DFT results

According to RPA+rSE@PBEsol//r2SCAN+rVV10, HCl on the 2×1 Ge(100) surface, each dimer half OH- and half H-terminated, with the OH ends all on one side of the row (coverage 0.78 per nm², intact) (remark: not checked against measurements; at best metastable, as a reacted form is lower in r2SCAN+rVV10) has an E_ads (negative for stable adsorption) of -0.37 eV. According to LC-ωPBE-D3(BJ)/SMD//B3LYP-D4, aqueous acidic Si–N hydrolysis in a silicon nitride cluster model (ring Si(OH)₂NH(SiH₂NH), site Si(OH)₂-NH, acid H₃O⁺) (3 further explicit waters, etchant at 1 mol/L, an alternative to the lowest path found, associative path) (remark: this method missed its lab check; the vibrations don't confirm a saddle; ωB97M-V's Si-N barriers are far below those from measured etch rates) has a largest free energy barrier at 25 °C measured from the reactants or any preceding minimum of 13.5 kJ mol⁻¹. At the PBEsol + Boltzmann transport with a constant mean free path level, alpha-gold monoselenide (r2SCAN structure, axes b < c < a) (remark: not checked against measurements; without dispersion, so weakly bound layers or chains may lie too far apart) shows a three-axis average of the transverse orbital MR at a field-mean free path product of 100 T nm of 1.3 %, a three-axis average of the transverse orbital MR at a field-mean free path product of 1000 T nm of 80 %, an orbital contribution to the longitudinal magnetoresistance at Bλ = 100 T nm, averaged over x, y and z of 0.58 % and an orbital contribution to the longitudinal magnetoresistance at Bλ = 1000 T nm, averaged over x, y and z of 12 %. At the GGA-PBEsol level, Pd₅TlSe (P4/mmm, No. 123) (r2SCAN structure) shows an average carrier speed at the Fermi level of 4.70 ×10⁵ m/s. According to r2SCAN meta-GGA, polar orthorhombic (Pca21) HfO₂ with V on 6.25% of the cation sites and N on 3.12% of the anion sites (stress-free, one quasi-random Hf30V2O62N2 cell) has a mean static dielectric constant at fixed strain of 23.7, a static k value along the long a-axis at fixed strain of 20.6, a static dielectric constant along b at fixed strain of 25.3 and a static dielectric tensor component ε33 at fixed strain, with 3 along the polar axis c of 25.3. At the rev-vdW-DF2 level, the reaction TaH(Cp)* → Ta(Cp)* + H* on N-terminated ε-TaN(10-11) (remark: this method missed its lab check) shows a transition-state energy relative to the adsorbed reactant of 0.56 eV. At the r2SCAN on r2SCAN+rVV10 geometries level, Fe in place of Ti at the head-to-tail 90° domain wall on (101) in tetragonal PbTiO3 (charge -1, defect at (0.5, 0.5, 0.5) of the non-polar parent's cell, one defect per 89 Å² of wall) (remark: not checked against measurements; the periodic cell distorts the wall's potential step; uncorrected for its images' field, which can attract the wall; a lower bound) shows an overall activation energy for the domain wall to cross the defect, easier direction of 0.094 eV and an overall energy barrier for the domain wall to pass the defect, harder direction of 0.100 eV. At the r2SCAN+rVV10//rev-vdW-DF2 level, CH₃CH₂C* → CH₃CHC* + H* on the Si-terminated TaSi₂(10-12) surface (remark: not checked against measurements) shows a ΔE of reaction with adsorbates at infinite separation of 0.03 eV. According to LAK ΔSCF on r2SCAN geometries, an O atom (of a hydroxyl; neighbours In at 2.10 Å (which has 6 O), In at 2.13 Å (5 O); H at 0.977 Å; 0.98 Å from the defect) at an O vacancy holding two H (charge +2; as one H on metal and a hydroxyl; the missing O was bonded to 3 Zn; nearest metals Zn at 1.8 Å, Zn at 2.2 Å, Zn at 2.5 Å, Zn at 3.2 Å and In at 3.7 Å) in melt-quenched amorphous InGaZnO₄ (quench rate 270 K/ps) (remark: a learned potential made the glass; without the cell's charged background, about 0.2 eV higher per unit of positive charge) has an O 1s binding energy relative to the average for oxygen in the defect-free film of 1.62 eV. According to CCSD(T)//ωB97X-D3(BJ), the gas-phase dissociative electron attachment e⁻ + In(MeCp) → In + MeCp⁻ (remark: not checked against measurements) has a reaction threshold energy from thermochemistry at 0 K of 1.49 eV. According to RPBE ΔSCF on r2SCAN+rVV10 geometries, an I atom (bonded to 3 Ru of the surface) of reacted EtI (split into C2H5 (on Ru) and I (on Ru)) on clean Ru(0001) (coverage 0.99 per nm²) (remark: not checked against measurements; other products may be lower) has a core-level I 3d5/2 binding-energy shift (relative to I bonded to C in gaseous EtI, after adding the adsorbate-free surface's work function) of -1.45 eV. According to scalar-relativistic LDA, an isolated neutral H–He atom pair (lowest electronic state found, relative to the separate atoms) (remark: not checked against measurements) has an E_int at R = 0.05 Å of 469.8 eV, an E_int at R = 0.07 Å of 307.8 eV, an E_int at R = 0.1 Å of 188.9 eV, an E_int at R = 0.125 Å of 135.3 eV, an E_int at R = 0.15 Å of 101.0 eV and an E_int at R = 0.2 Å of 60.90 eV. According to r2SCAN-D4//ωB97X-D3(BJ), the gas-phase dissociative ionization e⁻ + GaMeBr → GaMe⁺ + Br + 2 e⁻ (remark: not checked against measurements) has a reaction threshold energy from thermochemistry at 0 K of 10.37 eV. According to transition-state theory on HSE06-D3(BJ)//r2SCAN+rVV10, tetraisopropoxohafnium adsorbed on native oxide of molybdenum, modeled as amorphous MoO₃ with 4.1 OH per nm² (1.46 nm² cell, gas at 10 Pa) (remark: not checked against measurements; includes a rearrangement of the surface; one patch of a glass that a learned potential made) has a log10 of the fractional coverage of physisorbed or chemisorbed intact molecules in equilibrium with the gas at 250 °C, not counting reactions of -1.0. At the ωB97M-V/C-PCM//B3LYP-D4 level, the aqueous cleavage of the Sn-O bond of Sn(OH)3-OIn(OH)2(H2O) (a cluster model of an oxide of In, Ga, Zn or Sn, such as IGZO or ITO) by oxalic acid (3 further explicit waters, etchant at 1 mol/L, a path on which the metal first binds the new group) (remark: this method missed its lab check; the change with temperature is unreliable; the metal has fewer neighbors than in many solids, so may react far more easily than its film; the metal may hold too few waters; ωB97M-V's barriers on metals are below measured ones; forms with a further bridge, which can be much lower, were left out) shows a log10 of the reaction rate per bond in 1/s from the Eyring equation at 80 °C with 1 M etchant of 1.8. According to ωB97M-V//ωB97X-D3(BJ), gaseous Bi(OH) (name: hydroxobismuth) has a proportion of Bi 6p character in the vertically ionised molecular orbital of 87 %, a proportion of O 2p character in the vertically ionised molecular orbital of 11 % and a √⟨r²⟩ of the orbital emptied upon vertical ionization of 1.8 Å. At the r2SCAN meta-GGA level, a Zn atom (bonded to 4 O; 3.61 Å from the defect) at an O vacancy holding one H (charge -1; as H on metal; the missing O was bonded to 1 In and 3 Zn; nearest metals Zn at 1.6 Å, Zn at 1.8 Å, In at 2.0 Å, Zn at 2.1 Å and Zn at 3.5 Å) in amorphous In-Ga-Zn oxide (In:Ga:Zn = 1:1:4) (remark: not checked against measurements; a learned potential made the glass; it may ionize in a larger cell; metals trap two of the electrons, and in HSE06 such forms are almost never as stable as charge +1; without the cell's charged background, about 0.2 eV higher per unit of positive charge; with the core hole its sign may differ) shows an initial-state Zn 1s core-level binding energy shift relative to the Zn average in the defect-free film of 0.40 eV and a Zn 1s binding energy shift in the initial-state approximation, relative to the same atom without the defect of 0.11 eV. At the r2SCAN on PBEsol geometries level, Al randomly substituted for Rh in elemental rhodium (Rh) (Fm-3m, No. 225) (12.0 per 100 lattice sites) shows an estimated relative weight of Rh states in the Fermi-level PDOS of 100 % and an estimated relative weight of Al states in the Fermi-level PDOS of 0.0 %. At the r2SCAN on r2SCAN+rVV10 geometries level, reacted Sn(NMe2)4 (turned into C8H26N4Sn (with H2 from the slab, on O)) on α-quartz SiO2(0001) with 9.7 geminal silanols per nm² (coverage 0.70 per nm²) (remark: other products may be lower) shows an adsorbate-induced vacuum level shift relative to the adsorbate-free surface of -1.36 eV. At the r2SCAN+rVV10 level, one Co atom on free-standing graphene with a divacancy rebuilt as three pentagons and three heptagons (where it lands) (remark: the spin state depends on the k-mesh) shows a Co magnetic moment (Hirshfeld) of 1.74 μ_B and a total magnetisation of 1.01 μ_B. At the r2SCAN meta-GGA level, Co diffusion along the Σ5 (210)[001] symmetric tilt grain boundary in bcc Nb (remark: this method missed its lab check) shows an Em of the substitutional Co–Nb vacancy pair along [001] of 1.68 eV, an Em of the substitutional Co–Nb vacancy pair along [1-20] of 2.09 eV and a barrier to cobalt migration by an interstitial or interstitialcy mechanism along [001] of 1.22 eV. At the rev-vdW-DF2 on r2SCAN+rVV10 geometries level, the reaction Si-H + H2O → Si-OH + H2 of one molecule with one Si-H bond in hydrogenated amorphous silicon carbonitride (SiCN:H) with 21% H (modelled as Si46N32C26H28) (mean over 3 typical bonds) (remark: barely checked against measurements; the glass is a bond-switching model; this glass's gap and easiest reactions may be those of defects; probably about 0.2 eV too low, to judge by coupled cluster on molecules; many such bonds gave no path) shows an energy of the transition state with respect to the separated reactants (free molecule and glass) of 1.46 eV and an energy barrier relative to the most stable pre-reaction complex at the bond of 1.77 eV. According to r2SCAN meta-GGA, a Va(Ga)-B(Ga) pair in wurtzite gallium mononitride (P6₃mc, No. 186) (charge -3, C1 symmetry, local vibrational mode: the 3rd highest of 6 found about its light atoms, in a phonon gap) (remark: its lab check passed, but had no case like this; the defect has a further local mode, which wasn't calculated; further local modes may be missing) has a Δω_harm (¹¹B→¹⁰B at defect B) of 9.8 cm⁻¹. According to r2SCAN+rVV10 with HSE06 band edges, Cr on Mo's site in 2H-MoS2 (P63/mmc) (in the growth that favours it most, with chemical potentials relative to the elements of -2.66 eV for Cr and -2.97 eV for Mo) (remark: not checked against measurements) has a defect formation energy at the valence band maximum (q = 0) of 0.84 eV, a defect formation energy at the valence band maximum (q = -1) of 1.95 eV and an energy of defect formation with the Fermi level at the gap centre of 0.84 eV.